- Co3Ni in P63/mmc: DFT-r2SCAN mean atomic volume 11 A^3/atom
- cobalt metaborate in C2/c: DFT-HSE06 theoretical band gap 4.2 eV
- FrRbAu4P2 in I-4m2: r2SCAN+rVV10 shifted to the HSE06 gap theoretical onset–gap separation (E_onset − E_gap) 0.00 eV, photon energy at which the direct absorption coefficient reaches 10 μm⁻¹ 1.91 eV, direct absorption coefficient at 589 nm 20 per μm, ideal solar cell efficiency η (thickness L = 0.5 μm, direct absorption) 30.5 %
- NaOsF6 in Fm-3m: DFT-r2SCAN electron density-of-states effective mass 12 m_e, effective density of states for electrons at room temperature 1e+21 per cm³, CB1–CB2 separation within the CBM spin channel 0.00 eV, hole effective mass 8.7 m_e, mdh* 8.8 m_e, Nv at room temperature 6.5e+20 per cm³
- Ti4Pd5Cu in P4/mmm: DFT-r2SCAN nearest-neighbour bond length d(Ti–Cu) 2.68 angstrom, nearest-neighbour bond length d(Ti–Pd) 2.69 angstrom
- AgHgAlF6 in P-31c: DFT-r2SCAN formation energy from the elements -2.5 eV per atom
- Ag2HfI8 in C2/m: r2SCAN+rVV10 mean Bader atomic volume of silver 21.8 Å³, mean Bader atomic volume of hafnium 14.2 Å³, mean Bader atomic volume of iodine 45.9 Å³
- YMo2SbO9 in C2/c: DFT-HSE06 theoretical band gap 4.2 eV
- NpTa3O10 in Fddd: r2SCAN+U formation energy from the elements -3.2 eV per atom
- NH4AlBr4 in I41/a: DFT-HSE06 theoretical band gap 5.2 eV
- CuAs2O4 in P42/mbc: DFT-r2SCAN Pugh's ratio B/G 2.06, longitudinal acoustic velocity 3.61 km s⁻¹, transverse wave speed cT 1.96 km s⁻¹, Debye-averaged speed of sound 2.19 km s⁻¹, Debye temperature (ΘD) 264 K, glass limit of κ_lat 0.69 W m-1 K-1
- Mn2Pd5Au5 in C2/m: DFT-r2SCAN size of the spin moment per manganese atom with spin-orbit interaction included 4.26 μ_B, total spin magnetic moment with spin-orbit coupling 9.38 μB per formula unit
- Ba2NiIrO6 in Fm-3m: r2SCAN+U shear modulus 76.0 GPa, modulus of elasticity 194 GPa, Poisson's ratio ν 0.27, ρ 7.90 g/cc, bulk modulus (K) 143 GPa, universal anisotropy index A^U 0.13
- CeRhSi3 in I4mm: DFT-r2SCAN nearest-neighbour bond length d(Rh–Si) 2.36 angstrom, nearest-neighbour bond length d(Ce–Si) 3.10 angstrom
- TlCuFeF6 in C2: r2SCAN+U energy above the ground-state hull 35 meV per atom, ρ 4.91 g/cc, heat of formation with spin-orbit effects included -2.202 eV per atom
- Ba3CuSb2O9 in Cmc21: DFT-r2SCAN energy above the ground-state hull 0.0 meV per atom, E_coh 4.89 eV per atom, ρ 6.79 g/cc, heat of formation with spin-orbit effects included -2.172 eV per atom
- Ba2CoIrGa6 in R-3m: DFT-r2SCAN reflectivity (450 nm) 50 %, reflectivity (550 nm) 50 %, reflectivity (633 nm) 50 %, reflectivity (650 nm) 51 %
- LaIn2Bi in P4/mmm: r2SCAN+rVV10 unscreened plasma frequency 6.20 eV, r.m.s. Fermi speed 9.29 ×10⁵ m/s, ρ0λ product 12.6 ×10⁻¹⁶ Ω m², min. plasma freq. 5.94 eV, plasma frequency along the direction where it is highest 6.69 eV, ρ0λ along the best axis 11.2 ×10⁻¹⁶ Ω m²
- Cs3Tb3PuS8 in R-3m: r2SCAN+rVV10 ab-plane hole mass 1.3 m_e, c-axis hole mass mh,c 10 m_e
- Zr5AgIn4 in P4/mmm: DFT-r2SCAN occupation n_4d per Zr atom 3.1, centroid of the occupied Zr 4d PDOS (EF = 0) -1.59 eV, occupation n_4d per Ag atom 9.7, centroid of the occupied Ag 4d PDOS (EF = 0) -5.29 eV, occupation n_5s per In atom 1.1, centroid of the occupied In 5s PDOS (EF = 0) -6.19 eV
- Hf5Pd9P7 in Amm2: DFT-r2SCAN imaginary part of the interband dielectric function at 0.5 eV 30, imaginary part of the interband dielectric function at 0.75 eV 31, imaginary part of the interband dielectric function at 1 eV 30, imaginary part of the interband dielectric function at 1.25 eV 27, imaginary part of the interband dielectric function at 1.5 eV 23, imaginary part of the interband dielectric function at 2 eV 20
- Nb4GeB2As in P-6m2: DFT-r2SCAN imaginary part of the interband dielectric function at 0.5 eV 29, imaginary part of the interband dielectric function at 0.75 eV 26, imaginary part of the interband dielectric function at 1 eV 33, imaginary part of the interband dielectric function at 1.25 eV 28, imaginary part of the interband dielectric function at 1.5 eV 21, imaginary part of the interband dielectric function at 2 eV 19
- C24H20BCs in I-42m: r2SCAN+rVV10 ab-plane effective electron mass 4.7 m_e, effective electron mass in the c direction 2.5 m_e
- BaPdAsO6 in P312: DFT-r2SCAN occupation n_4p per As atom 1.1, centroid of the occupied As 4p PDOS (EF = 0) -5.22 eV, occupation n_2p per O atom 4.9, centroid of the occupied O 2p PDOS (EF = 0) -2.66 eV